First-principles data

| Compound | Case | Functional | Smallest eigenvalue of the on-site force-constant matrix of Rh [eV/Å²] | Intermediate principal value of the onsite force-constant tensor Φ_ii of the rhodium atom [eV/Å²] | Maximum principal value of the onsite force-constant tensor Φ_ii of the rhodium atom [eV/Å²] |
|---|---|---|---|---|---|
| β-Si3N4 | Rh replacing Si, charge +1 | DFT-r2SCAN | 18.5 | 31.5 | 42.5 |